Computed values

r²SCAN run on NaGeO(AsO4) [Pna21] finished: E_form = -1.7 eV atom⁻¹
r2SCAN+U+rVV10 run on epsilon-FeO(OH) [Pmn21] finished: E_form = -1.5 eV atom⁻¹; vs experiment: FeO(OH) (goethite (α), Pnma): formation enthalpy = -559.3 kJ/mol (298 K)
r²SCAN run on AsKS2 [Cc] finished: E_form = -0.8 eV atom⁻¹
r2SCAN+U run on Co2F7Rb [I4_1/amd] finished: E_form = -2.3 eV atom⁻¹
r2SCAN+rVV10 run on Li2MnN2 [Ibam] finished: E_form = -0.7 eV atom⁻¹
r2SCAN+rVV10 run on BiAuS2 [P21/m] finished: E_form = -0.2 eV atom⁻¹
HSE run on O5STc [C2/c] finished: E_form = -1.4 eV atom⁻¹
GGA-PBE run on K2Se3Zr [C2/c] finished: E_form = -1.4 eV atom⁻¹
GGA-PBE run on Mg4P6Rh7 [Im-3m] finished: E_form = -0.8 eV atom⁻¹
GGA-PBE run on F6KLuPb [P-6] finished: E_form = -3.2 eV atom⁻¹
r2SCAN+D3 run on Cl2H7O5P3 [P1] finished: E_form = -1.0 eV atom⁻¹
r²SCAN run on B6Ba2O11 [Fdd2] finished: E_form = -2.8 eV atom⁻¹
r²SCAN run on B2Ru2Y [Fddd] finished: E_form = -0.6 eV atom⁻¹
GGA-PBE run on Br6InLuSr [P312] finished: E_form = -1.7 eV atom⁻¹
GGA-PBE run on Rh3Sn3Zr2 [P6_3/mcm] finished: E_form = -0.6 eV atom⁻¹
r2SCAN+rVV10 run on UO2(O2)·4H2O [C2/c] finished: E_form = -1.5 eV atom⁻¹; vs experiment: formation enthalpy = -2384.7 kJ/mol for UO4(H2O)4 (298.15 K, precipitation calorimetry)
r²SCAN run on BiF6Tb [Fm-3m] finished: E_form = -3.4 eV atom⁻¹
GGA-PBE run on KLiWO4 [P63] finished: E_form = -2.3 eV atom⁻¹
HSE run on Ba2O6SnTc [P4/mmm] finished: E_form = -2.2 eV atom⁻¹
r²SCAN run on Ni5Be4B [P4/m] finished: E_form = -0.4 eV atom⁻¹
r2SCAN+U+rVV10 run on CoF4Mn [I4_1md] finished: E_form = -2.6 eV atom⁻¹
r2SCAN+U run on Ac2NiTcO6 [P4/mbm] finished: E_form = -2.7 eV atom⁻¹
r2SCAN+rVV10 run on Br2CsF [P4/mmm] finished: E_form = -1.5 eV atom⁻¹
r²SCAN run on Ge2OsV5 [P-4m2] finished: E_form = -0.4 eV atom⁻¹